{"compound": "interstitial H near the interface of amorphous Al2O3 on ZnO(11-20)", "system": "2.7 Å into the amorphous Al2O3 from interface 1, bonded to 1 O at charge +1, bonded to 2 Al at charge -1", "method": "HSE06 hybrid DFT", "remark": "one site in one model", "net spin moment, q = 0 [μB]": 1, "shortest bond length of the H atom, to Al, charge state 0 [angstrom]": 1.629, "IAO partial charge on H (charge state 0) [e]": -0.25, "largest atomic Hirshfeld spin population, on O, charge state 0 [μB]": 0.72}